{"compound": "intermetallic ScNi4Ga", "space_group": "F-43m", "method": "r2SCAN meta-GGA", "real part of the dielectric constant at a wavelength of 633 nm": -5.3, "dielectric loss factor ε″ at 633 nm wavelength": 15}
{"compound": "intermetallic Rh5Ga4Sn", "space_group": "P4/mmm", "method": "r2SCAN meta-GGA", "real part of the dielectric constant at a wavelength of 633 nm": 3.3, "dielectric loss factor ε″ at 633 nm wavelength": 15}
{"compound": "Y2CoRhB2N2", "space_group": "P-4m2", "method": "r2SCAN meta-GGA", "real part of the dielectric constant at a wavelength of 633 nm": 1.4, "dielectric loss factor ε″ at 633 nm wavelength": 10}
{"compound": "intermetallic Zr2Ni2In", "space_group": "Cmmm", "method": "r2SCAN meta-GGA", "real part of the dielectric constant at a wavelength of 633 nm": 5.6, "dielectric loss factor ε″ at 633 nm wavelength": 19}
{"compound": "LaCu4P2", "space_group": "R-3m", "method": "r2SCAN meta-GGA", "real part of the dielectric constant at a wavelength of 633 nm": 8.0, "dielectric loss factor ε″ at 633 nm wavelength": 20}
{"compound": "intermetallic Y2RhPd", "space_group": "Pmc21", "method": "r2SCAN meta-GGA", "real part of the dielectric constant at a wavelength of 633 nm": -0.64, "dielectric loss factor ε″ at 633 nm wavelength": 17}
{"compound": "BaCu2Ga3", "space_group": "Cmcm", "method": "r2SCAN meta-GGA", "real part of the dielectric constant at a wavelength of 633 nm": -0.78, "dielectric loss factor ε″ at 633 nm wavelength": 27}
{"compound": "intermetallic CaCuAu4Ga2", "space_group": "R-3m", "method": "r2SCAN meta-GGA", "real part of the dielectric constant at a wavelength of 633 nm": -14, "dielectric loss factor ε″ at 633 nm wavelength": 16}
{"compound": "intermetallic Mg3NiRh2Sn3", "space_group": "P-62m", "method": "r2SCAN meta-GGA", "real part of the dielectric constant at a wavelength of 633 nm": -7.3, "dielectric loss factor ε″ at 633 nm wavelength": 13}
{"compound": "intermetallic TaCoRu2", "space_group": "P4/mmm", "method": "r2SCAN meta-GGA", "real part of the dielectric constant at a wavelength of 633 nm": 4.0, "dielectric loss factor ε″ at 633 nm wavelength": 31}
{"compound": "PtBi2S (platinum bismuth sulfide)", "space_group": "R-3m", "method": "r2SCAN meta-GGA", "real part of the dielectric constant at a wavelength of 633 nm": -2.2, "dielectric loss factor ε″ at 633 nm wavelength": 26}
{"compound": "intermetallic Sr2MgAg", "space_group": "P4/mmm", "method": "r2SCAN meta-GGA", "real part of the dielectric constant at a wavelength of 633 nm": -0.21, "dielectric loss factor ε″ at 633 nm wavelength": 8.8}
{"compound": "intermetallic ThCd2Pb", "space_group": "P4/mmm", "method": "r2SCAN meta-GGA", "real part of the dielectric constant at a wavelength of 633 nm": -10, "dielectric loss factor ε″ at 633 nm wavelength": 14}
{"compound": "TaFeCoNi", "space_group": "Pmmm", "method": "r2SCAN meta-GGA", "real part of the dielectric constant at a wavelength of 633 nm": 16, "dielectric loss factor ε″ at 633 nm wavelength": 38}
{"compound": "intermetallic HfRhAl", "space_group": "Pnma", "method": "r2SCAN meta-GGA", "real part of the dielectric constant at a wavelength of 633 nm": 0.77, "dielectric loss factor ε″ at 633 nm wavelength": 21}
{"compound": "ScZr2AlC (scandium zirconium aluminum carbide)", "space_group": "P4/mmm", "method": "r2SCAN meta-GGA", "real part of the dielectric constant at a wavelength of 633 nm": 18, "dielectric loss factor ε″ at 633 nm wavelength": 19}